DFT results

| Compound | Space group | System | Functional | Remark | Result |
|---|---|---|---|---|---|
| trigonal BiBaSbO₆ | P3̄1c, No. 163 | N(O) | r2SCAN with HSE06 band edges | - | (3+/2+) thermodynamic transition level above the valence band edge 0.66 eV; (3+/2+) thermodynamic transition level below the conduction band edge 2.70 eV; (2+/+) thermodynamic transition level above the valence band edge 1.50 eV; (2+/+) thermodynamic transition level below the conduction band edge 1.86 eV; (+/0) thermodynamic transition level above the valence band edge 2.14 eV; (+/0) thermodynamic transition level below the conduction band edge 1.21 eV |
| rhombohedral InScO₃ | R3̄, No. 148 | Mg(Sc) | r2SCAN with HSE06 band edges | - | (0/−) thermodynamic transition level above the valence band edge 1.01 eV; (0/−) thermodynamic transition level below the conduction band edge 3.86 eV |
| tetragonal ordered CdTe₀.₅Se₀.₅ | P4̄m2, No. 115 | Va(Te) | DD-RSH-CAM | further charges may be stable | (2+/0) thermodynamic transition level above the valence band edge 1.14 eV; (2+/0) thermodynamic transition level below the conduction band edge 0.63 eV |
| BaZnO2 | P3121 | interstitial H | r2SCAN with HSE06 band edges | - | (+/−) thermodynamic transition level above the valence band edge 2.75 eV; (+/−) thermodynamic transition level below the conduction band edge 1.19 eV |
| monoclinic monocalcium gallate | - | Cr(Ga), 4e Wyckoff site, (x, y, z) = (0.24, 0.06, 0.37) | r2SCAN with HSE06 band edges | - | (3+/2+) thermodynamic transition level above the valence band edge 0.98 eV; (3+/2+) thermodynamic transition level below the conduction band edge 3.90 eV; (2+/+) thermodynamic transition level above the valence band edge 1.52 eV; (2+/+) thermodynamic transition level below the conduction band edge 3.36 eV; (+/0) thermodynamic transition level above the valence band edge 3.50 eV; (+/0) thermodynamic transition level below the conduction band edge 1.38 eV |
| hexagonal molybdenum sulfoselenide | P6̄m2, No. 187 | F(S) | r2SCAN+rVV10 with HSE06 band edges | - | (+/0) thermodynamic transition level above the valence band edge 0.33 eV; (+/0) thermodynamic transition level below the conduction band edge 0.65 eV |
| orthorhombic WSr₃N₄ | Pmn2₁, No. 31 | Li(Sr), at (0, 0.14, 0), Wyckoff 2a | r2SCAN with HSE06 band edges | further charges may be stable | (0/−) thermodynamic transition level above the valence band edge 0.58 eV; (0/−) thermodynamic transition level below the conduction band edge 2.55 eV |
| monoclinic ZrO2 | P21/c | Hf on Zr's site next to interstitial F | PBE0 | Hf_Zr–F_i can rearrange into a lower defect | (0/−) thermodynamic transition level above the valence band edge 1.56 eV |
| ZnIn2TeSe3 | P1 | Sn on In's site, site 1a at 0.26 0.77 0.51 | DD-RSH-CAM | further charges may be stable | (+/−) thermodynamic transition level above the valence band edge 1.59 eV; (+/−) thermodynamic transition level below the conduction band edge 0.39 eV |
| orthorhombic InHg₂CuS₄ | Pmn2₁, No. 31 | Hᵢ | r2SCAN with HSE06 band edges | - | (+/0) thermodynamic transition level above the valence band edge 0.72 eV; (+/0) thermodynamic transition level below the conduction band edge 0.00 eV |
| orthorhombic SbP₅O₁₄ | Pnma, No. 62 | Oᵢ | HSE06 | - | (2+/0) thermodynamic transition level above the valence band edge 1.33 eV; (2+/0) thermodynamic transition level below the conduction band edge 4.99 eV; (0/2−) thermodynamic transition level above the valence band edge 1.60 eV; (0/2−) thermodynamic transition level below the conduction band edge 4.72 eV |
| rock-salt SrSe | Fm-3m | As on Se's site | DD-RSH-CAM | - | (3+/+) thermodynamic transition level above the valence band edge 0.53 eV; (3+/+) thermodynamic transition level below the conduction band edge 3.20 eV; (+/0) thermodynamic transition level above the valence band edge 0.86 eV; (+/0) thermodynamic transition level below the conduction band edge 2.87 eV; (0/−) thermodynamic transition level above the valence band edge 1.75 eV; (0/−) thermodynamic transition level below the conduction band edge 1.97 eV |
| monoclinic Ga₄SiO₈ | C2/m, No. 12 | Cl(O), 4i position, fractional coordinates 0.35, 0, 0.54 | HSE06 | - | (+/0) thermodynamic transition level above the valence band edge 3.79 eV; (+/0) thermodynamic transition level below the conduction band edge 0.80 eV; (0/−) thermodynamic transition level above the valence band edge 4.18 eV; (0/−) thermodynamic transition level below the conduction band edge 0.41 eV |
| rhombohedral IGZO | R3m, No. 160 | Sn(In) | DD-RSH-CAM | further charges may be stable | (+/0) thermodynamic transition level above the valence band edge 4.44 eV; (+/0) thermodynamic transition level below the conduction band edge 0.03 eV |
| monoclinic HfO2 | P21/c | Na on Hf's site | r2SCAN with HSE06 band edges | - | (2−/3−) thermodynamic transition level above the valence band edge 1.64 eV; (2−/3−) thermodynamic transition level below the conduction band edge 4.05 eV |
| hexagonal CuLa₃SiSe₇ | P6₃, No. 173 | Va(Si) | r2SCAN+rVV10 with HSE06 band edges | further charges may be stable | (2−/4−) thermodynamic transition level above the valence band edge 1.49 eV; (2−/4−) thermodynamic transition level below the conduction band edge 0.78 eV |
| rhombohedral octalithium plumbate | R3̄, No. 148 | Al(Pb) | r2SCAN with HSE06 band edges | further charges may be stable | (0/−) thermodynamic transition level above the valence band edge 1.64 eV; (0/−) thermodynamic transition level below the conduction band edge 2.44 eV |
| orthorhombic CdNaAs | Pnma, No. 62 | Cd(As) | r2SCAN with HSE06 band edges | - | (+/0) thermodynamic transition level above the valence band edge 0.23 eV; (+/0) thermodynamic transition level below the conduction band edge 0.00 eV |
| monoclinic ordered Zr₀.₅Ti₀.₅O₂ | P2/c, No. 13 | Va(Ti) | r2SCAN with HSE06 band edges | - | (+/0) thermodynamic transition level above the valence band edge 1.37 eV; (+/0) thermodynamic transition level below the conduction band edge 3.37 eV; (0/4−) thermodynamic transition level above the valence band edge 2.10 eV; (0/4−) thermodynamic transition level below the conduction band edge 2.64 eV |
| orthorhombic Ba₄B₂ON₄ | Cmce, No. 64 | Va(O) | DD-RSH-CAM | further charges may be stable | (2+/+) thermodynamic transition level above the valence band edge 2.41 eV; (2+/+) thermodynamic transition level below the conduction band edge 2.49 eV; (+/0) thermodynamic transition level above the valence band edge 3.82 eV; (+/0) thermodynamic transition level below the conduction band edge 1.08 eV |
| alpha-Al2O3 | R-3c | Ga on Al's site next to a vacancy of O | PBE0 | - | (2+/0) thermodynamic transition level above the valence band edge 3.61 eV; (0/−) thermodynamic transition level above the valence band edge 7.56 eV; (−/2−) thermodynamic transition level above the valence band edge 7.71 eV |
| BiSiTe3 | R-3 | interstitial H | DD-RSH-CAM | - | (+/−) thermodynamic transition level above the valence band edge 0.48 eV; (+/−) thermodynamic transition level below the conduction band edge 0.75 eV |
| cubic Sn₄Zn₃BaO₁₂ | Im3̄, No. 204 | N(O) | DD-RSH-CAM | - | (2+/0) thermodynamic transition level above the valence band edge 1.95 eV; (2+/0) thermodynamic transition level below the conduction band edge 2.16 eV; (0/−) thermodynamic transition level above the valence band edge 3.13 eV; (0/−) thermodynamic transition level below the conduction band edge 0.98 eV |
| stannite copper cadmium germanium selenide | - | Li(Cd) | HSE06 | - | (0/−) thermodynamic transition level above the valence band edge 0.05 eV; (0/−) thermodynamic transition level below the conduction band edge 0.80 eV |